SrNiCuAl (R3m)
functional: PET-OMat-S (machine-learned potential)
bulk modulus B: 59 GPa

tetragonal Zn₄HgSeTe₄ (I4̄)
functional: MACE-MPA-0 (machine-learned potential)
bulk modulus B: 43 GPa

hexagonal Zr₄InN₂S (P6̄m2)
functional: SevenNet-0 (machine-learned potential)
bulk modulus B: 142 GPa

AlScO3 (P21/m)
functional: DFT (PBEsol)
bulk modulus B: 144 GPa
measured: AlScO3 (orthorhombic perovskite, Pnma): bulk modulus 232 GPa (298 K)

tetragonal BaHgGa₂Al (I4̄m2)
functional: PET-MAD-S 1.6 (machine-learned potential)
bulk modulus B: 49 GPa

tetragonal HfTiInAl (P4mm)
functional: HSE06 hybrid DFT
bulk modulus B: 111 GPa

trigonal Sr₃S₂Te (P3̄m1)
functional: DFT (PBEsol)
bulk modulus B: 46 GPa

trigonal In₂HfN₃ (P3̄m1)
functional: HSE06 hybrid DFT
bulk modulus B: 166 GPa